First-principles data

Task: estimate the PBEsol result for C15 HfW2 (space group Fd-3m) (r2SCAN structure).
Answer: ⟨v_F⟩ 6.56 ×10⁵ m/s

Q: What does ωB97M-V/C-PCM//B3LYP-D4 with no outer waters give for the aqueous equilibrium [Pt(NH3)3(H2O)]²⁺ + NH3 ⇌ [Pt(NH3)4]²⁺ + H2O (remark: the same calculation in ωB97M-V/SMD missed its lab check)?
A: The log stability constant (log₁₀ K) at 25 °C is 11.9.